- trigonal SrBiAsS6 (P312): TM (remark: doubtful: the cell and its end members may not have kept one structure) energy of mixing from SrBi2S6 and SrAs2S6 in the P-31m structure 15.79 meV/atom